When Mg7V (space group Fm-3m) is calculated with DFT (PBE) (remark: not the ground state), the stiffness matrix element C44 is 37.30 GPa, the largest atomic spin magnetic moment is 2.462 μ_B and the νH is 0.336.

We ran r2SCAN meta-GGA on rock-salt lithium chloride (space group Fm-3m) (uniaxial [111] strain of +2%) and found that its total energy per atom referenced to zero strain is 0.918 meV atom⁻¹ and its stress along the uniaxial loading direction (positive for tension) is 1.281 GPa.

When Zn2Ta2O7 (space group C2/m) is calculated with MACE-MPA-0 (machine-learned potential), the lowest q = 0 optical phonon frequency ν_opt (minus sign if imaginary) is -50.55 cm⁻¹.

When Cd6S5Se (space group P3m1) is calculated with HSE06@PBE, the computed minimum vertical band gap is 1.615 eV.